First-principles data

Within DFT-HSE06, tetragonal CaAuPdGe₂ (space group I4̄m2, #119) is found to have a computed energy band gap of 0.00 eV.
Within DFT-PBEsol, orthorhombic Ta₂NbWRu₂ (space group Cmmm, #65) is found to have a lowest optical phonon frequency at Γ (imaginary shown as negative) of 101.9 cm^-1, an electron-phonon coupling parameter of 0.535 and an electron mean free path at 300 K of 6.754 nm.
BaNbBiO6 (space group P312) was studied in DFT-HSE06, where its elastic tensor component C33 equals 85.00 GPa, its elastic tensor component C44 equals 27.38 GPa, its Poisson's ratio (Voigt–Reuss–Hill average) equals 0.327, its polycrystalline longitudinal elastic wave velocity v_l equals 4.590 km s⁻¹, its polycrystalline shear wave velocity equals 2.328 km s⁻¹ and its elastic Debye temperature θ_D equals 305.0 K.
cubic CoIr₇ (space group Fm3̄m, #225) was studied in SCAN (remark: doubtful: it includes the strain energy of another functional's geometry), where its formation energy equals 0.01 eV atom⁻¹.